DFT results

| compound | system | method | remark | result |
|---|---|---|---|---|
| Ru(0001) surface with a 1/4 ML p(2×2) oxygen adlayer in hcp hollow sites | Ru atom (bonded to 10 C) of intact adsorbed (2,4-dimethylpentadienyl)(ethylcyclopentadienyl)ruthenium, surface coverage 0.99 nm⁻² | PBEsol ΔSCF on r2SCAN+rVV10 geometries | not checked against measurements; less sure for a transition metal in a compound | core-level Ru 3d5/2 binding-energy shift (relative to Ru bonded to 10 C in gaseous Ru(EtCp)(dmpd), after adding the adsorbate-free surface's work function) 0.24 eV |
| the aqueous cleavage of the Al-O bond of Al(OH)F(H2O)-OAl(OH)2(H2O) (a cluster model of Al2O3) by HF with H3O⁺ | 3 further explicit waters, etchant at 1 mol/L, its parts already together, a path on which the metal first binds the new group | ωB97M-V/SMD//B3LYP-D4 | this method missed its lab check; the metal has fewer neighbors than in many solids, so may react far more easily than its film; the metal may hold too few waters; ωB97M-V's barriers on metals are below measured ones; forms with a further bridge, which can be much lower, were left out | largest free energy barrier at 25 °C measured from the reactants or any preceding minimum 53.6 kJ/mol; base-10 logarithm of the per-bond Eyring rate in s⁻¹ at 25 °C and a pre-associated etchant concentration of 1 mol L⁻¹ 3.4 |
| a-Ta2O5 slab with 4.7 surface OH per nm² | reaction [C2H3O2]* + MoCl5 → Cl* + [C2H3O2]MoCl4* at a full inhibitor layer of acetic acid (bound by AcOH + OH* → C2H3O2* + H2O; 3.9 per nm²), in-plane cell area 1.27 nm², pressure of the gas 10 Pa | transition-state theory on r2SCAN+rVV10 | not checked against measurements; from a constrained structure, not a true saddle; in the adsorbed product the ligand only bridges to the surface; one patch of a glass that a learned potential made; other bonds change too; the slab has a lower form; with estimated vibrations | log10 of the rate constant of the reverse reaction in s⁻¹ at 400 °C 8.0 |
| gas-phase Sn(OAc)2 fragmentation yielding Sn(OAc) and OAc | - | PBE0-D3(BJ)//ωB97X-D3(BJ) | not checked against measurements | energy required to break the bond at T = 0 K 3.97 eV |
| ferroelectric LiTaO3 | substitutional W impurity at the Li site | DD-RSH-CAM | spin-orbit coupling matters here, and is left out; less sure for a partly filled d or f shell | trap level Et − Ev (+1/-1) 5.44 eV; trap depth Ec − Et (+1/-1) 1.18 eV |
| bare Mo(110) | full inhibitor layer of pyrrole (bound by pyrrole → C4H4N* + ½ H2), 1.54 nm² cell, 4.6 molecules per nm² | rev-vdW-DF2//r2SCAN+rVV10 | r2SCAN+rVV10 missed its lab check on layers' densities and losses; the full layer is unfavourable at 200 °C and 100 Pa | mean energy of reaction per molecule -1.37 eV; reaction energy of re-inserting the least stable molecule into the layer -0.11 eV |
| amorphous indium zinc oxide with an atomic In:Zn ratio of 2:1 | In atom (neighbours O at 2.13, 2.13, 2.17, 2.21, 2.23 and 2.45 Å; nearest metal In at 3.13 Å; 2.57 Å from the defect) at interstitial H (charge 0; as H on metal; nearest metals Zn at 1.8 Å, Zn at 1.9 Å, Zn at 2.4 Å, In at 2.6 Å and In at 2.9 Å) | LAK on r2SCAN geometries | a learned potential made the glass; the structure isn't a minimum in HSE06; the isotropic part lacks core polarization; this form is never the stable one in HSE06 | A_iso(¹¹⁵In) -45.8 MHz; ¹¹⁵In hyperfine interaction along the principal axis of weakest coupling -43.0 MHz; ¹¹⁵In hyperfine coupling tensor principal component (intermediate in magnitude) -46.1 MHz; principal value of A(¹¹⁵In) with the largest magnitude -48.3 MHz |
| the gas-phase dissociative electron attachment e⁻ + HNiPr2 → (CH3)2CHNHCH(CH2)CH3⁻ + H | parent molecule: diisopropylamine | CCSD(T)//ωB97X-D3(BJ) | not checked against measurements | thermochemical threshold Eth(0 K) 3.90 eV |